DFT results

[LC-ωPBE] O (space group P4_12_12), at 2 GPa: magnetization M = 1.00 μB per atom
[r2SCAN] yttrium iron carbide (Y2FeC) (space group Immm), +1% biaxial strain in the (001) plane, other dimensions held: magnetization M = 0.39 μB per atom
[PBEsol] lead iron fluoride (PbFe2F6) (space group P-31m): magnetization M = 0.89 μB per atom
[HLE17] MgMn4SeTe4 (space group R3m): magnetization M = 2.00 μB per atom
[PBEsol+SOC] titanium vanadium platinum sulfide (TiVPtS6) (space group Cm), -3% biaxial strain in the (010) plane: magnetization M = 0.11 μB per atom
[TASK] calcium indium vanadium fluoride (CaInVF6) (space group P312), +2% uniaxial strain along [0001]: magnetization M = 0.22 μB per atom
[MGGAC] intermetallic FeTlAl (space group I4mm): magnetization M = 0.72 μB per atom
[AM05] intermetallic Y2PdMn3Ga4 (space group P-4m2): magnetization M = 1.01 μB per atom